Computed values

Q: What does r2SCAN+rVV10+SOC give for orthorhombic germanium carbide (space group Iba2, orthorhombic)?
A: The volume is 11 Å³ per atom.